Computed values

Compound & Symmetry & Functional & ΔEf [eV/atom] \\
\hline
Cu2GaAlSe4 & I-4 & DFT-r2SCAN & -0.66 \\
Cr₄GaCuS₈ & #216 & DFT-r2SCAN & -0.99 \\